Simulation summary

- YCoC2 [Amm2], r2SCAN structure, axes a < b < c: LAK + Boltzmann transport with a constant mean free path (remark: not checked against measurements) three-axis-averaged transverse orbital Δρ/ρ(0) at Bℓ = 100 T nm (ℓ the mean free path) 1.2 %, three-axis-averaged transverse orbital Δρ/ρ(0) at Bℓ = 1000 T nm (ℓ the mean free path) 36 %, orbital Δρ∥/ρ0 averaged over three axes at Bℓ = 100 T·nm 0.51 %, orbital Δρ∥/ρ0 averaged over three axes at Bℓ = 1000 T·nm 12 %
- α-quartz silicon(IV) oxide [P3_221], complex of a P dopant on a Si site and a N dopant on an O site, charge +1, spin 1/2, about C1 symmetry, nucleus: O with 1 P at 1.53 Å and 1 Si at 1.68 Å, 2.67 Å from the atom with the most spin: HSE06 ¹⁷O HFC principal value Aii (lowest in magnitude) -0.58 MHz, oxygen-17 hyperfine interaction tensor eigenvalue with the middle absolute value 2.31 MHz, oxygen-17 hyperfine interaction tensor eigenvalue farthest from zero 3.11 MHz, core correction A1c to the ¹⁷O Fermi-contact hyperfine coupling 0.43 MHz